zinc-blende boron monoarsenide, Cl interstitial defect (Cl_i)
functional: r²SCAN
remark: the spin is unsure; a lower state may be missing; this charge state isn't settled
local magnetic moment on the Cl atom in charge state 0, within its PAW sphere: 0.05 μ_B